DFT results

| formula | space group | functional | Sommerfeld coefficient γ (r2SCAN, SOC-corrected where applicable) [mJ/(mol K²)] |
|---|---|---|---|
| PdLa | Cmcm | r2SCAN with the coupling to phonons | 4.74 |